Calculated properties

HSE06 predicts that Ga_Al[0] (site 2 of 2) in Al1 As4 Ga3 (R3m) (48-site supercell, all Δμ = 0 relative to the elemental phases) (remark: doubtful: it includes the strain energy of another functional's geometry) has a defect formation energy of 0.33 eV.

MS0 predicts that V_Pt[0] in Ba1 Ga3 Pt1 (I4mm) (25-site supercell, all Δμ = 0 relative to the elemental phases) (remark: doubtful: it includes the strain energy of another functional's geometry) has a defect formation energy of 2.26 eV.

AM05 gives a neutral Te vacancy (site 5 of 7) in MgCd3Hg3Te7 (Cm) (42-atom cell, from the pure elements) (remark: doubtful: it includes the strain energy of another functional's geometry) a defect formation energy of 2.24 eV.

PET-MAD-S 1.6 (machine-learned potential) predicts that Si_Bi[0] in Bi1 Sc5 Si2 (Fmmm) (32-site supercell, all Δμ = 0 relative to the elemental phases) has a defect formation energy of 0.47 eV.

HSE06 gives Sn_Hf[0] in Hf1 Mg2 O6 Sn1 (R3) (40-site supercell, all Δμ = 0 relative to the elemental phases) (remark: doubtful) a defect formation energy of 5.69 eV.

HSE06 gives a neutral La vacancy in La2CoPtO6 (P21/c) (40-atom cell, from the pure elements) (remark: doubtful: it includes the strain energy of another functional's geometry) a defect formation energy of 11.21 eV.

r2SCAN predicts that a neutral Si-on-Sb antisite (site 1 of 2) in La8SiSb5 (I-4) (28-atom cell, from the pure elements) has a defect formation energy of 1.36 eV.

PBEsol gives a neutral Te interstitial in KInTe2 (I4/mcm) (32-atom cell, from the pure elements) a defect formation energy of 1.48 eV.

r2SCAN predicts that Mg_Zn[0] in Cu3 Mg2 Zn1 (P6_3/mmc) (36-site supercell, all Δμ = 0 relative to the elemental phases) has a defect formation energy of 0.61 eV.

MS-PBEl predicts that Cr_Hf[0] in Al6 Cr1 Hf1 (P4/mmm) (32-site supercell, all Δμ = 0 relative to the elemental phases) (remark: doubtful: it includes the strain energy of another functional's geometry) has a defect formation energy of 1.57 eV.

LDA gives Ag_Zn[0] (14-fold site) in Ag1 Rh2 Zn3 (Cmmm) (24-site supercell, all Δμ = 0 relative to the elemental phases) (remark: doubtful: it includes the strain energy of another functional's geometry) a defect formation energy of 1.06 eV.

PBEsol predicts that a neutral Ca vacancy (6-fold site) in Ca3Pd2 (P4/mbm) (30-atom cell, Ca-rich) has a defect formation energy of 2.67 eV.

rVV10 gives V_S[0] (site 1 of 7) in Nb2 S7 Te1 W2 (P1) (24-site supercell, all Δμ = 0 relative to the elemental phases) a defect formation energy of 2.85 eV.

r²SCAN+SOC predicts that H_i[0] in Al1 Pt6 Zn8 (R-3) (30-site supercell, all Δμ = 0 relative to the elemental phases) (remark: doubtful: it includes the strain energy of another functional's geometry) has a defect formation energy of 0.21 eV.

PBEsol predicts that Co_Ni[0] in Co1 Ni1 Zr4 (I422) (24-site supercell, all Δμ = 0 relative to the elemental phases) has a defect formation energy of 0.19 eV.

r²SCAN+SOC gives Ca_Y[0] in Ba2 Ca1 Te4 Y1 (P2/m) (32-site supercell, all Δμ = 0 relative to the elemental phases) (remark: doubtful: it includes the strain energy of another functional's geometry) a defect formation energy of -0.73 eV.

HSE06 gives V_Ga[0] (next to 2 N) in As2 Ga4 N1 P1 (Amm2) (32-site supercell, all Δμ = 0 relative to the elemental phases) (remark: doubtful: it includes the strain energy of another functional's geometry) a defect formation energy of 2.56 eV.

PBEsol gives V_Ga[0] (site 1 of 3) in As5 Ga6 P1 (P-4m2) (24-site supercell, all Δμ = 0 relative to the elemental phases) a defect formation energy of 3.30 eV.

PET-OMat-S (machine-learned potential) predicts that V_Sb[0] (site 5 of 5) in Al1 As3 In7 Sb5 (P3m1) (48-site supercell, all Δμ = 0 relative to the elemental phases) has a defect formation energy of 1.80 eV.

HSE06 gives a neutral La vacancy (next to 1 As, 2 S and 3 Se) in La8AsSe4S3 (R-3m) (32-atom cell, from the pure elements) (remark: doubtful: it includes the strain energy of another functional's geometry) a defect formation energy of 2.63 eV.

LDA gives a neutral H vacancy in KH (Fm-3m) (32-atom cell, H-rich) (remark: doubtful: it includes the strain energy of another functional's geometry) a defect formation energy of 1.14 eV.

r²SCAN+rVV10 gives V_Al[0] in Al4 Fe1 Sc2 Si2 (I4/mmm) (36-site supercell, all Δμ = 0 relative to the elemental phases) a defect formation energy of 2.43 eV.

SevenNet-0 (machine-learned potential) gives Pt_Se[0] (site 2 of 3) in Pt1 S1 Se1 (P3m1) (36-site supercell, all Δμ = 0 relative to the elemental phases) (remark: doubtful: it includes the strain energy of another functional's geometry) a defect formation energy of 1.12 eV.

LAK predicts that a neutral H interstitial in MgIn2HfO6 (R3) (40-atom cell, from the pure elements) (remark: doubtful: it includes the strain energy of another functional's geometry) has a defect formation energy of 2.05 eV.

PBEsol gives a neutral Zr vacancy in Ba2ZrGeO6 (Fm-3m) (40-atom cell, from the pure elements) a defect formation energy of 14.93 eV.

PBEsol gives Ca_i[0] in Ca3 La1 Mg8 (R3m) (48-site supercell, all Δμ = 0 relative to the elemental phases) (remark: doubtful) a defect formation energy of 2.29 eV.

LDA gives a neutral Nb-on-Ta antisite in TaNb7 (I4/mmm) (32-atom cell, Ta-rich) (remark: doubtful: it includes the strain energy of another functional's geometry) a defect formation energy of -0.03 eV.

MS-PBEl gives a neutral K vacancy in K2NaRhH6 (P-3m1) (30-atom cell, from the pure elements) (remark: doubtful: it includes the strain energy of another functional's geometry) a defect formation energy of 3.44 eV.

PET-MAD-S 1.6+D3(BJ) (machine-learned potential) gives V_Sb[0] (site 7 of 8) in Al1 Ga6 In1 Sb8 (P1) (32-site supercell, all Δμ = 0 relative to the elemental phases) a defect formation energy of 3.37 eV.

r2SCAN gives Na_Ba[0] in Ba1 Bi1 Hg1 Na1 (F-43m) (32-site supercell, all Δμ = 0 relative to the elemental phases) a defect formation energy of 1.95 eV.

MACE-MPA-0 (machine-learned potential) predicts that V_Si[0] (site 3 of 3) in Ga1 La2 Rh3 Si4 (P-4m2) (30-site supercell, all Δμ = 0 relative to the elemental phases) has a defect formation energy of 1.87 eV.

rVV10 predicts that a neutral S-on-Mo antisite (next to 6 S) in Mo3Re2S7Te3 (Cm) (30-atom cell, from the pure elements) has a defect formation energy of 5.13 eV.